Computed values

Within DFT-r2SCAN, BiIn (space group P4/nmm, #129) (+2.4% biaxial (110) strain at constant perpendicular cell length) (remark: doubtful) is found to have an energy relative to the unstrained cell of 7.056 meV/atom. Within PET-OMAD-S (machine-learned potential), Ti3C2As (space group P63/mmc, #194) (-3% biaxial (10-10) strain at constant perpendicular cell length) is found to have an energy relative to the unstrained cell of 31.92 meV/atom and a mean in-plane stress, positive in tension of -15.41 GPa. cristobalite-type GeO2 (space group P41212, #92) (+2.4% biaxial (100) strain at constant perpendicular cell length) was studied in MACE-MPA-0+D3(BJ) (machine-learned potential), where its energy relative to the unstrained cell equals 2.892 meV/atom and its mean in-plane stress, positive in tension equals 1.212 GPa. Within PET-MAD-S 1.6 (machine-learned potential), Al5In2As6Sb (space group R3m, #160) (uniaxially strained by +1.5% along [1-100], zero transverse strain) is found to have an energy relative to the unstrained cell of 1.876 meV/atom and a uniaxial stress, positive in tension of 1.589 GPa. Within DFT-r2SCAN, Ag2ZnSnSTe3 (space group Cm) (+2% biaxial strain in the (001) plane, other dimensions held) is found to have an energy relative to the unstrained cell of 6.772 meV/atom and a mean in-plane stress, positive in tension of 1.805 GPa. Within SevenNet-0 (machine-learned potential), Ga6InSb5As2 (space group R3m, #160) (+3% biaxial (0001) strain at constant perpendicular cell length) is found to have an energy relative to the unstrained cell of 14.77 meV/atom and a mean in-plane stress, positive in tension of 2.506 GPa. LaAsO4 (space group I41/amd, #141) (-1% biaxial strain parallel to (001)) was studied in DFT-PBEsol, where its energy relative to the unstrained cell equals 1.872 meV/atom and its mean in-plane stress, positive in tension equals -1.899 GPa. Within PET-OMat-S (machine-learned potential), GaAlCs2C4O12 (space group P-1, #2) ([100] axis strained uniaxially by -1%) is found to have an energy relative to the unstrained cell of 0.537 meV/atom and a uniaxial stress, positive in tension of -1.225 GPa.